Relaxed structures from a DFT study of these cases:
- the reaction Zr* + pyridine(g) → Zr(py)* (py = pyridine) at a top Zr atom (originally bonded to 6 F) on amorphous ZrF4
- the reaction Zr(py)* + 4 F* → Zr vacancy + ZrF4(py)(g) (py = pyridine) at a top Zr atom (originally bonded to 6 F) on amorphous ZrF4
- the reaction Zr* + 4 F* → Zr vacancy + ZrF4(g) at a top Zr atom (originally bonded to 6 F) on amorphous ZrF4
- the reaction Zr* + 4 F* + pyridine(g) → Zr vacancy + ZrF4(py)(g) (py = pyridine) at a top Zr atom (originally bonded to 6 F) on amorphous ZrF4
- a top Zr atom (originally bonded to 6 F) carrying 1 py (py = pyridine) on amorphous ZrF4

They can include metastable forms and reference structures, such as a clean host or a free molecule. Learned potentials proposed many of the starting structures, and made any amorphous part.

A slab (C5F84H5NZr21), relaxed in r2SCAN+rVV10 with the first 29 atoms held:
116
Lattice="11.8 0 0 0 11.8 0 0 0 32.5" pbc="T T F"
F 5.17 3.667 6
F 0.532 4.225 6.299
F 5.885 0.834 6.603
F 3.021 1.759 6.646
F 0.841 9.251 6.901
F 9.832 0.775 7.142
Zr 4.769 2.257 7.186
F 8.232 7.753 7.41
F 10.081 3.403 7.685
F 5.358 6.38 7.696
F 0.776 6.566 7.722
Zr 11.765 4.638 8.037
F 10.121 5.927 7.964
F 6.467 2.883 8.49
F 3.026 7.664 8.563
Zr 1.106 8.451 8.568
F 0.235 2.608 8.72
F 3.941 3.478 8.74
F 10.767 8.273 8.673
F 2.725 10.107 8.707
Zr 10.246 1.605 8.767
F 4.37 0.72 8.857
F 1.751 4.505 8.991
F 11.655 0.06 9.06
Zr 8.93 7.241 9.077
F 4.989 9.115 9.229
Zr 4.928 7.051 9.395
F 8.822 0.213 9.552
F 8.221 5.291 9.582
F 6.933 7.458 9.738
F 8.897 2.817 9.784
F 8.553 9.289 9.772
Zr 4.126 10.893 9.964
F 11.15 4.898 10.092
F 5.767 5.202 10.094
F 3.422 5.911 10.123
F 0.643 9.711 10.079
F 6.308 10.949 10.052
F 0.785 7.121 10.249
Zr 7.02 3.53 10.329
Zr 3.116 3.915 10.608
F 2.256 11.65 10.564
F 2.145 2.294 10.676
F 10.879 1.411 10.859
F 5.009 3.033 10.913
F 9.986 7.081 10.885
F 7.037 1.685 11.028
Zr 8.115 10.826 11.069
Zr 0.298 11.558 11.11
F 10.278 10.604 11.162
F 3.544 9.514 11.379
F 1.435 4.786 11.485
F 4.962 7.47 11.499
F 4.486 0.239 11.633
Zr 11.64 6.09 11.792
F 7.701 4.158 12.105
F 8.879 0.412 12.348
F 2.417 7.267 12.276
F 8.289 9.248 12.348
F 3.906 4.681 12.391
F 10.075 5.033 12.52
F 0.768 10.172 12.511
F 6.59 11.044 12.512
F 0.825 0.955 12.655
F 11.592 7.87 12.801
F 8.152 6.728 13.056
Zr 3.881 8.212 13.128
F 2.325 3.071 13.451
F 0.54 5.538 13.615
F 5.994 8.321 13.647
F 4.392 10.179 13.641
Zr 5.241 0.354 13.705
F 5 2.423 13.679
F 3.205 0.629 13.926
F 9.088 2.758 13.883
F 10.554 10.913 13.913
F 6.206 4.757 13.962
Zr 8.318 4.842 14.085
F 7.136 1.132 14.155
F 4.179 6.549 14.19
F 2.238 8.823 14.29
Zr 9.196 0.701 14.443
Zr 7.908 8.428 14.384
Zr 4.078 4.197 14.479
Zr 0.158 9.386 14.46
F 8.196 10.605 14.535
F 9.923 8.517 14.579
F 11.129 1.398 14.661
Zr 1.503 1.552 14.716
F 1.183 11.21 14.753
F 10.178 5.43 14.966
F 2.399 5.155 15.236
F 0.554 3.405 15.34
F 7.931 6.574 15.349
F 0.327 7.437 15.338
F 5.27 11.739 15.532
F 3.217 2.629 15.577
Zr 0.364 5.396 15.747
F 7.996 4.021 15.762
F 4.889 4.543 16.137
F 7.149 8.86 16.058
F 8.991 0.783 16.309
F 11.525 9.777 16.254
F 1.337 1.215 16.571
H 11.235 2.509 17.213
N 10.726 4.509 17.327
F 1.126 5.996 17.375
H 10.088 6.468 17.571
C 10.559 3.224 17.663
C 9.918 5.436 17.866
C 9.566 2.824 18.541
C 8.901 5.113 18.739
H 9.455 1.774 18.768
C 8.718 3.779 19.078
H 8.259 5.892 19.126
H 7.917 3.489 19.747

A slab (C5F84H5NZr21), relaxed in r2SCAN+rVV10 with the first 29 atoms held:
116
Lattice="11.8 0 0 0 11.8 0 0 0 32.5" pbc="T T F"
F 5.17 3.667 6
F 0.532 4.225 6.299
F 5.885 0.834 6.603
F 3.021 1.759 6.646
F 0.841 9.251 6.901
F 9.832 0.775 7.142
Zr 4.769 2.257 7.186
F 8.232 7.753 7.41
F 10.081 3.403 7.685
F 5.358 6.38 7.696
F 0.776 6.566 7.722
Zr 11.765 4.638 8.037
F 10.121 5.927 7.964
F 6.467 2.883 8.49
F 3.026 7.664 8.563
Zr 1.106 8.451 8.568
F 0.235 2.608 8.72
F 3.941 3.478 8.74
F 10.767 8.273 8.673
F 2.725 10.107 8.707
Zr 10.246 1.605 8.767
F 4.37 0.72 8.857
F 1.751 4.505 8.991
F 11.655 0.06 9.06
Zr 8.93 7.241 9.077
F 4.989 9.115 9.229
Zr 4.928 7.051 9.395
F 8.822 0.213 9.552
F 8.221 5.291 9.582
F 6.933 7.458 9.738
F 8.897 2.817 9.784
F 8.554 9.289 9.772
Zr 4.126 10.893 9.964
F 11.15 4.898 10.092
F 5.767 5.202 10.094
F 3.422 5.91 10.122
F 0.644 9.711 10.079
F 6.308 10.949 10.053
F 0.785 7.122 10.25
Zr 7.02 3.53 10.329
Zr 3.116 3.914 10.608
F 2.256 11.65 10.565
F 2.145 2.294 10.674
F 10.879 1.411 10.859
F 5.008 3.033 10.913
F 9.986 7.081 10.885
F 7.037 1.685 11.028
Zr 8.115 10.826 11.07
Zr 0.298 11.558 11.11
F 10.278 10.605 11.162
F 3.546 9.515 11.38
F 1.436 4.786 11.485
F 4.961 7.469 11.497
F 4.487 0.239 11.633
Zr 11.641 6.091 11.792
F 7.702 4.158 12.105
F 8.88 0.412 12.348
F 2.418 7.267 12.276
F 8.291 9.248 12.348
F 3.907 4.682 12.391
F 10.076 5.034 12.521
F 0.769 10.173 12.511
F 6.591 11.044 12.513
F 0.825 0.956 12.655
F 11.593 7.87 12.801
F 8.153 6.728 13.055
Zr 3.882 8.213 13.128
F 2.327 3.071 13.449
F 0.54 5.538 13.615
F 5.996 8.321 13.641
F 4.393 10.18 13.643
Zr 5.242 0.354 13.706
F 5.002 2.422 13.678
F 3.205 0.629 13.925
F 9.088 2.758 13.883
F 10.555 10.914 13.913
F 6.208 4.757 13.962
Zr 8.32 4.843 14.085
F 7.137 1.132 14.156
F 4.182 6.551 14.19
F 2.238 8.823 14.289
Zr 9.196 0.702 14.443
Zr 7.909 8.429 14.384
Zr 4.08 4.197 14.478
Zr 0.158 9.387 14.46
F 8.197 10.605 14.536
F 9.924 8.518 14.579
F 11.13 1.399 14.66
Zr 1.504 1.553 14.714
F 1.184 11.21 14.753
F 10.18 5.431 14.968
F 2.401 5.155 15.233
F 0.556 3.405 15.337
F 7.934 6.576 15.348
F 0.327 7.438 15.338
F 5.269 11.743 15.533
F 3.218 2.63 15.575
Zr 0.366 5.397 15.746
F 8 4.022 15.763
F 4.89 4.545 16.137
F 7.141 8.86 16.054
F 8.993 0.783 16.31
F 11.526 9.778 16.254
F 1.338 1.216 16.57
H 11.244 2.507 17.213
N 10.732 4.508 17.328
F 1.131 5.996 17.373
H 10.092 6.466 17.573
C 10.568 3.222 17.664
C 9.925 5.434 17.869
C 9.579 2.821 18.546
C 8.913 5.109 18.748
H 9.47 1.77 18.773
C 8.733 3.775 19.088
H 8.273 5.888 19.138
H 7.936 3.484 19.76

A slab (C5F84H5NZr21), relaxed in r2SCAN+rVV10 with the first 29 atoms held:
116
Lattice="11.8 0 0 0 11.8 0 0 0 32.5" pbc="T T F"
F 5.17 3.667 6
F 0.532 4.225 6.299
F 5.885 0.834 6.603
F 3.021 1.759 6.646
F 0.841 9.251 6.901
F 9.832 0.775 7.142
Zr 4.769 2.257 7.186
F 8.232 7.753 7.41
F 10.081 3.403 7.685
F 5.358 6.38 7.696
F 0.776 6.566 7.722
Zr 11.765 4.638 8.037
F 10.121 5.927 7.964
F 6.467 2.883 8.49
F 3.026 7.664 8.563
Zr 1.106 8.451 8.568
F 0.235 2.608 8.72
F 3.941 3.478 8.74
F 10.767 8.273 8.673
F 2.725 10.107 8.707
Zr 10.246 1.605 8.767
F 4.37 0.72 8.857
F 1.751 4.505 8.991
F 11.655 0.06 9.06
Zr 8.93 7.241 9.077
F 4.989 9.115 9.229
Zr 4.928 7.051 9.395
F 8.822 0.213 9.552
F 8.221 5.291 9.582
F 6.932 7.459 9.738
F 8.897 2.818 9.784
F 8.553 9.289 9.772
Zr 4.126 10.893 9.964
F 11.151 4.898 10.092
F 5.766 5.202 10.094
F 3.422 5.912 10.125
F 0.644 9.71 10.08
F 6.308 10.949 10.052
F 0.786 7.122 10.249
Zr 7.02 3.53 10.328
Zr 3.116 3.915 10.607
F 2.255 11.65 10.564
F 2.145 2.295 10.678
F 10.879 1.411 10.86
F 5.008 3.033 10.912
F 9.987 7.081 10.885
F 7.037 1.686 11.028
Zr 8.114 10.825 11.069
Zr 0.298 11.559 11.111
F 10.278 10.604 11.162
F 3.545 9.513 11.379
F 1.436 4.786 11.485
F 4.966 7.472 11.501
F 4.485 0.24 11.633
Zr 11.642 6.092 11.792
F 7.701 4.159 12.103
F 8.878 0.413 12.346
F 2.419 7.267 12.277
F 8.287 9.247 12.348
F 3.905 4.679 12.392
F 10.075 5.034 12.518
F 0.77 10.172 12.513
F 6.589 11.044 12.512
F 0.825 0.955 12.656
F 11.595 7.871 12.8
F 8.152 6.731 13.054
Zr 3.882 8.212 13.129
F 2.322 3.072 13.455
F 0.542 5.54 13.616
F 4.39 10.18 13.64
Zr 5.24 0.355 13.705
F 4.999 2.423 13.677
F 5.994 8.324 13.66
F 3.204 0.63 13.928
F 9.09 2.758 13.877
F 10.555 10.917 13.91
F 6.205 4.759 13.959
Zr 8.319 4.844 14.081
F 7.135 1.135 14.153
F 4.181 6.549 14.192
F 2.238 8.823 14.291
Zr 9.195 0.704 14.44
Zr 7.912 8.43 14.387
Zr 4.078 4.196 14.48
Zr 0.158 9.39 14.461
F 8.196 10.608 14.532
F 9.926 8.518 14.574
F 11.129 1.401 14.662
Zr 1.502 1.554 14.719
F 1.184 11.21 14.755
F 10.179 5.431 14.96
F 2.402 5.155 15.238
F 0.553 3.407 15.345
F 7.93 6.573 15.346
F 0.325 7.442 15.34
F 5.271 11.739 15.531
F 3.216 2.628 15.578
Zr 0.365 5.399 15.747
F 7.996 4.018 15.755
F 4.897 4.525 16.139
F 7.181 8.862 16.074
F 8.99 0.786 16.306
F 11.516 9.786 16.252
F 1.334 1.218 16.574
H 11.192 2.522 17.205
N 10.718 4.53 17.324
F 1.131 6 17.373
C 10.519 3.246 17.646
H 10.112 6.5 17.565
C 9.913 5.469 17.847
C 9.498 2.859 18.497
H 9.365 1.809 18.714
C 8.864 5.158 18.687
C 8.65 3.825 19.014
H 8.22 5.945 19.053
H 7.825 3.545 19.655

A slab (C5F84H5NZr21), relaxed in r2SCAN+rVV10 with the first 29 atoms held:
116
Lattice="11.8 0 0 0 11.8 0 0 0 32.5" pbc="T T F"
F 5.17 3.667 6
F 0.532 4.225 6.299
F 5.885 0.834 6.603
F 3.021 1.759 6.646
F 0.841 9.251 6.901
F 9.832 0.775 7.142
Zr 4.769 2.257 7.186
F 8.232 7.753 7.41
F 10.081 3.403 7.685
F 5.358 6.38 7.696
F 0.776 6.566 7.722
Zr 11.765 4.638 8.037
F 10.121 5.927 7.964
F 6.467 2.883 8.49
F 3.026 7.664 8.563
Zr 1.106 8.451 8.568
F 0.235 2.608 8.72
F 3.941 3.478 8.74
F 10.767 8.273 8.673
F 2.725 10.107 8.707
Zr 10.246 1.605 8.767
F 4.37 0.72 8.857
F 1.751 4.505 8.991
F 11.655 0.06 9.06
Zr 8.93 7.241 9.077
F 4.989 9.115 9.229
Zr 4.928 7.051 9.395
F 8.822 0.213 9.552
F 8.221 5.291 9.582
F 6.934 7.458 9.731
F 8.894 2.818 9.78
F 8.555 9.286 9.769
Zr 4.13 10.894 9.964
F 11.141 4.901 10.098
F 5.768 5.199 10.095
F 3.422 5.911 10.122
F 0.645 9.713 10.074
F 6.312 10.945 10.053
Zr 7.014 3.523 10.325
F 0.791 7.126 10.256
Zr 3.114 3.916 10.616
F 2.261 11.654 10.563
F 2.134 2.3 10.666
F 10.876 1.414 10.857
F 5.003 3.03 10.918
F 9.991 7.107 10.891
F 7.035 1.678 11.023
Zr 8.119 10.818 11.072
Zr 0.303 11.565 11.106
F 10.288 10.604 11.154
F 3.555 9.511 11.372
F 1.428 4.794 11.496
F 4.994 7.473 11.495
F 4.493 0.237 11.634
Zr 11.633 6.097 11.786
F 7.708 4.117 12.108
F 2.454 7.266 12.286
F 8.33 9.232 12.347
F 8.886 0.385 12.362
F 3.913 4.707 12.382
F 10.038 5.1 12.536
F 0.799 10.172 12.495
F 6.599 11.029 12.514
F 0.818 0.96 12.653
F 11.636 7.882 12.816
F 8.05 6.679 13.048
Zr 3.921 8.22 13.122
F 2.358 3.075 13.422
F 0.476 5.567 13.621
F 6.037 8.368 13.643
F 4.388 10.19 13.634
Zr 5.242 0.357 13.711
F 5.019 2.425 13.703
F 3.211 0.648 13.939
F 9.074 2.689 13.86
F 6.189 4.761 13.941
F 10.57 10.861 13.903
Zr 8.302 4.751 14.087
F 7.146 1.08 14.176
F 4.247 6.585 14.196
F 2.27 8.827 14.288
Zr 7.964 8.363 14.364
Zr 0.212 9.387 14.438
Zr 9.204 0.649 14.465
Zr 4.067 4.225 14.476
F 9.991 8.458 14.592
F 8.225 10.53 14.565
F 11.124 1.341 14.682
Zr 1.5 1.574 14.717
F 1.199 11.198 14.727
F 10.22 4.925 15.019
F 2.391 5.252 15.139
F 0.528 3.389 15.248
F 8.188 6.494 15.34
F 0.475 7.41 15.443
F 5.263 11.725 15.535
F 3.199 2.687 15.577
F 7.845 3.906 15.721
Zr 0.339 5.377 15.754
F 4.863 4.613 16.134
F 7.188 8.707 16.052
F 11.579 9.78 16.244
F 8.971 0.76 16.322
F 1.393 1.187 16.553
N 10.551 6.078 17.317
H 10.909 8.114 17.286
F 1.147 4.905 17.399
H 10.048 4.072 17.494
C 10.264 7.339 17.672
C 9.785 5.082 17.791
C 9.18 7.646 18.476
C 8.683 5.311 18.592
H 8.976 8.68 18.718
H 8.08 4.475 18.917
C 8.366 6.619 18.929
H 7.492 6.834 19.532
